Simulation summary

Task: estimate the r2SCAN result for SrGeP (P4/nmm).
Answer: N(E) within ~0.2 eV of E_F 0.291 states/eV per atom

Task: estimate the HSE06 result for Sn2Si7C (No. 160) (-1.5% equibiaxial strain in (0001)).
Answer: N(E) within ~0.2 eV of E_F 0.080 states/eV per atom, strain energy 6.085 meV/atom and avg. in-plane stress (+ = tension) -3.183 GPa

Q: What does BEEF-vdW give for IrPt5 (No. 12)?
A: The N(E) within ~0.2 eV of E_F is 1.744 states/eV per atom.

Q: What does PBEsol give for Mg2Cu3As (No. 166)?
A: The N(E) within ~0.2 eV of E_F is 0.264 states/eV per atom.

Q: What does r2SCAN give for Y4AuZn (No. 123)?
A: The N(E) within ~0.2 eV of E_F is 1.292 states/eV per atom.

Task: estimate the r2SCAN result for CaAgIn (I4/mmm).
Answer: N(E) within ~0.2 eV of E_F 0.371 states/eV per atom, intraband plasma frequency ω_p (isotropic average) 4.493 eV, free-carrier plasma energy in the ab plane 5.356 eV, c-axis Drude plasma frequency 1.787 eV, ρ_0λ averaged over transport directions 18.66 10⁻¹⁶ Ω m² and basal-plane ρλ 13.05 10⁻¹⁶ Ω m²

Q: What does PBEsol+SOC give for Ba2IrZnN (No. 123)?
A: The N(E) within ~0.2 eV of E_F is 0.459 states/eV per atom.

Q: What does r2SCAN+rVV10 give for SrLaPt2Sb2 (No. 164)?
A: The N(E) within ~0.2 eV of E_F is 0.342 states/eV per atom.